DFT results

We ran harmonic transition-state theory on r2SCAN+rVV10//rev-vdW-DF2 on the reaction CH3C(C)C(C)CH3* → CH3C(C)CCH3* + C* on Ru(0001) (remark: the same calculation in rev-vdW-DF2 missed its lab check on barriers) and found that its 200 °C forward rate constant, log10(k/s⁻¹) is 0.0, its 300 °C forward rate constant, log10(k/s⁻¹) is 2.3, its 400 °C forward rate constant, log10(k/s⁻¹) is 3.9 and its log10 kb (s⁻¹ per site, unit coverages) at 300 °C is 3.2.
When MoF* + H* -> Mo* + HF* on molybdenum(111) is calculated with harmonic transition-state theory on RPBE//rev-vdW-DF2 (remark: the saddle is only one stage's, and another may be higher; DFT didn't follow the whole path), the log10(kf/s⁻¹) at 200 °C, per site at unit coverages is -7.2, the log10(kf/s⁻¹) at 300 °C, per site at unit coverages is -3.5, the log10(kf/s⁻¹) at 400 °C, per site at unit coverages is -1.0 and the log10 kb (s⁻¹ per site, unit coverages) at 300 °C is 11.4.
When the decomposition of adsorbed SiH3OC(CF3)(CHC(CF3)(O)) to adsorbed hfac and SiH3 on Ir(211) (hfac: hexafluoroacetylacetonate) is calculated with harmonic transition-state theory on optB88-vdW//rev-vdW-DF2 (remark: the same calculation in rev-vdW-DF2 missed its lab check on barriers; it probably has a faster way to split; only an estimate, as no saddle converged; a reactant or product has no intact minimum; further bonds break past the saddle), the 200 °C forward rate constant, log10(k/s⁻¹) is 9.3, the 300 °C forward rate constant, log10(k/s⁻¹) is 9.9, the 400 °C forward rate constant, log10(k/s⁻¹) is 10.3 and the log10 of the reactive uptake coefficient per gas-surface collision at T = 300 °C is 0.0.
We ran harmonic transition-state theory on r2SCAN+rVV10//rev-vdW-DF2 on the reaction Rh(acac)3* + H* → Rh(acac)2* + Hacac* on Rh(211) (Hacac: acetylacetone (enol), acac: acetylacetonate) (remark: the same calculation in rev-vdW-DF2 missed its lab check on barriers; the energy of spin polarization is rev-vdW-DF2's; the saddle is only one stage's, and another may be higher; DFT didn't follow the whole path; the slab's lower magnetic state isn't used) and found that its log10(kf/s⁻¹) at 200 °C, per site at unit coverages is -3.2, its log10(kf/s⁻¹) at 300 °C, per site at unit coverages is -0.4, its log10(kf/s⁻¹) at 400 °C, per site at unit coverages is 1.6 and its log10 kb (s⁻¹ per site, unit coverages) at 300 °C is -21.0.